| compound | case | functional | remark | result |
|---|---|---|---|---|
| a bilayer of GaSe-type Ga2SSe (S-Ga-Ga-Se from the bottom) on HfS2 in AbC CaaC stacking | sites lettered from the bottom, anions in capitals, strained to a common lattice | r²SCAN+rVV10 | not checked against measurements | energy relative to AbC AbbA stacking 70.73 meV per unit cell; interlayer separation measured between the facing planes of atoms 3.707 Å; Δφ (electrostatic potential in vacuum, above minus below) 302.4 mV |
| a parallel bilayer of GaSe-type AlS on HfS2 midway between AbC AbbA and AbC BccB stacking | sites lettered from the bottom, anions in capitals, strained to a common lattice | HSE06-D3(BJ) on r²SCAN+rVV10 geometries | not checked against measurements; sensitive to the layer spacing, which this method didn't relax | energy relative to AbC AbbA stacking 24.92 meV per unit cell |
| a parallel bilayer of GaSe-type AlSe on ZrS2 midway between AbC AbbA and AbC BccB stacking | sites lettered from the bottom, anions in capitals, strained to a common lattice | optB86b-vdW | not checked against measurements; sensitive to the choice of valence shells | energy relative to AbC AbbA stacking 21.13 meV per unit cell; interlayer separation measured between the facing planes of atoms 3.207 Å |
| bilayer of GaSe-type Ga2SSe (S-Ga-Ga-Se from the bottom) on SnS2 in AbC BccB stacking | bottom-up stacking notation, uppercase anions, strained into a commensurate 1×1 cell | r²SCAN+rVV10 | not checked against measurements | energy relative to AbC AbbA stacking -0.85 meV per unit cell; interlayer separation measured between the facing planes of atoms 3.130 Å; Δφ (electrostatic potential in vacuum, above minus below) 249.3 mV; interlayer shear mode (SM) frequency for rigid layers 16.5 cm^-1; LB mode frequency (rigid-layer approximation) 30.5 cm^-1; net number of electrons transferred per unit area from the lower layer to the upper layer -1.40 ×10¹² cm⁻² |